When a (100)-oriented surface of NpPd2Ge2 (space group I4/mmm, tetragonal) (8.2 Å film) is calculated with LDA, the specific surface energy is 1.7 J m-2.

When the (110) surface of Y3Cu2 (space group Cmmm) (12.7 Å film) is calculated with MACE-MPA-0 (machine-learned potential), the specific surface energy is 1.0 J m-2.

We ran HSE06 on a (10-11)-oriented surface of Pd7Ag2 (space group P-31m, trigonal) (10.6 Å film) (remark: doubtful: it includes the strain energy of another functional's geometry) and found that its specific surface energy is 1.4 J m-2.

We ran SCAN+rVV10 on the (100) surface of YCo2Si2 (space group I4/mmm) (5.7 Å film) (remark: doubtful: it includes the strain energy of another functional's geometry) and found that its specific surface energy is 2.6 J m-2.